According to PBEsol + transition-state theory with r²SCAN vibrations, the Mo adatom on the bcc Mo(110) surface (bulk-terminated surface) (remark: the same calculation in r2SCAN missed its lab check) has a log10 D of the defect itself, not weighted by its concentration, in cm²/s at 300 °C across [001] of -7.8, a log10 of the surface diffusivity δD_s perpendicular to [001] in cm³/s at 100 °C of -35.1, a log10 of the surface diffusivity δD_s perpendicular to [001] in cm³/s at 300 °C of -26.3 and a log10 of the surface diffusivity δD_s perpendicular to [001] in cm³/s at 400 °C of -23.8.